Formula, Symmetry, Case, Method, Remark, Result
gaseous Cr(CO)5(PH3), -, name: pentacarbonyl(phosphine)chromium, binary-encounter-Bethe (BEB) theory on G0W0 levels//ωB97X-D3(BJ), not checked against measurements, 50 eV total electron ionisation (EI) cross-section 21.5 Å²; 70 eV total electron ionisation (EI) cross-section 23.7 Å²; 100 eV total electron ionisation (EI) cross-section 23.9 Å²; 200 eV total electron ionisation (EI) cross-section 20.2 Å²; 500 eV total electron ionisation (EI) cross-section 12.5 Å²; 1000 eV total electron ionisation (EI) cross-section 7.74 Å²
non-crystalline SiOₓ of composition x = 1.5 (Si44O66 cell), -, "reaction Si-O + H2 → Si-H + H-O of one molecule with one Si-O bond, single representative bond, d(Si–O) = 1.62 Å, ∠Si–O–Si = 148°, attacked Si bonded to 3 O + 1 Si, leaving O to 2 Si", transition-state theory on r2SCAN+rVV10, not checked against measurements; the glass is a bond-switching model; may be several orders of magnitude too high; no tunnelling or back reaction, "log10(k/s⁻¹) at 25 °C, with the molecule already next to the bond -34.1; log10 of the number of reactions per bond per second at 25 °C when equilibrated with the gas at 1 bar -39.4"
h-BN, P63/mmc, "substitutional Al on the B site, total magnetization (μB): 0 for q = 0, 1 for q = -1", DFT-r2SCAN, one charge is never the lowest (negative U), mass-weighted displacement ΔQ between charge states 0 and -1 5.63 amu^½ Å; peak atomic displacement for the 0/-1 charge-state pair 0.66 Å
rutile SnO2, P42/mnm, "Re on Sn's site, net spin 2 μB at charge +1 and 3 μB at charge 0", DD-r2SCAN + one-dimensional multiphonon theory with HSE06 coupling, "other routes probably dominate; depends on where the coupling is taken; such values missed their lab check badly, and real capture can be far faster", electron capture cross section by direct multiphonon emission at room temperature for the defect in charge state +1 7.9e-18 cm²
TaB2, P6/mmm, Ti interstitial, PBEsol on r2SCAN geometries, not checked against measurements; it pushes an atom of B off its site, solution energy of Ti relative to bulk Ti 9.32 eV
Al(CH3)2Cl* → Al(CH3)Cl* + CH3* step on a mixed Al/Ir-terminated IrAl(110) slab carrying 2.9 co-adsorbed CH2CHCH2 per nm², -, in-plane cell area 1.02 nm², harmonic transition-state theory on r2SCAN+rVV10//rev-vdW-DF2, "the same calculation in rev-vdW-DF2 missed its lab check on clean surfaces' barriers; no saddle, and the path may rise further; may be too fast, as any rise to the separated fragments isn't counted", decadic logarithm of the forward rate coefficient in s⁻¹ at 200 °C 7.9; decadic logarithm of the forward rate coefficient in s⁻¹ at 300 °C 8.7; decadic logarithm of the forward rate coefficient in s⁻¹ at 400 °C 9.3; log10 of the unblocked reaction probability per gas-surface encounter at 300 °C (no blocking by the layer) 0.0
α-cristobalite SiO2(101) slab bearing 4.9 single silanols (≡Si-OH) per square nanometer of surface, -, "band of the antisymmetric deformation of CH3 bonded to N (the higher in wavenumber of 2 such; one mode per cell) at the reacting site before the step O-Hf(NEtMe)(OH)2* + H2O → O-Hf(OH)3* + HNEtMe (earlier: Hf(NEtMe)4 binds at O-H and loses NEtMe as HNEtMe, then H2O replaces the grafted group's NEtMe with OH, releasing HNEtMe (twice)), in-plane cell area of 1.6 nm²", r2SCAN+rVV10, such values missed their lab check in r2SCAN+rVV10, harmonic frequency 1500 1/cm; ν̃_harm with H replaced by ²H 1076 1/cm
clean rutile TiO2 (110) surface, -, "ordered monolayer of the phosphonic acid C4H11O3P (R-PO(OH)2 → RPO3H* + H*, R = butyl, H* on a surface anion), areal density 3.49 nm⁻², 2-molecule supercell", rev-vdW-DF2, "sensitive to the slab's thickness; protons moved, so the layer isn't quite the equation's product", "number of gauche torsions along the tails, Ng 0 per cell; mean number of adsorbate–substrate bonds 1.5 per molecule; mean O_ads–Ti_surf bond length 2.08 Å"
the reaction Al(C2H5)* → Al* + C2H5* on Al-terminated Al3Ti(110) precovered with 10.7 C per nm², -, 1.4 nm² cell, harmonic transition-state theory on optB88-vdW//rev-vdW-DF2, the same calculation in rev-vdW-DF2 missed its lab check on clean surfaces' barriers; the surface itself rearranges; the layer has a lower arrangement that the search missed; may include a further rebuilding of the surface, decadic logarithm of the forward rate coefficient in s⁻¹ at 200 °C 3.9; decadic logarithm of the forward rate coefficient in s⁻¹ at 300 °C 5.4; decadic logarithm of the forward rate coefficient in s⁻¹ at 400 °C 6.4
the reaction AlHCl* → AlCl* + H* on Al/Cu-terminated θ-CuAl2(101), -, -, RPBE//rev-vdW-DF2, this method puts whole depositions too far uphill, reaction energy for separately adsorbed reactants and products -0.26 eV
monoclinic HfO2, -, "substitutional Si on the Hf site paired with substitutional C on the O site, O site, CN = 4 (Hf), d_avg = 2.20 Å, M = 1 μB (q = -1), 0 μB (q = -2)", DFT-r2SCAN, one charge is never the lowest (negative U); the host also self-traps holes; such energies were too low in their lab check, vertical photoluminescence energy for hole capture at charge -2 1.64 eV; E_abs for hole photoemission to the valence band from q = -1 (vertical) 3.67 eV
clean (10-10)-oriented GaN surface, -, "O atom (bonded to C, and to Ga of the surface) of intact adsorbed CoCp(CO)2, at a coverage of 1.01/nm²", PBEsol ΔSCF on r2SCAN+rVV10 geometries, "its lab check passed, but had no case like this", "O 1s BE (vs. E_vac of the adsorbate-free surface, one-point calibration to experiment) 536.89 eV"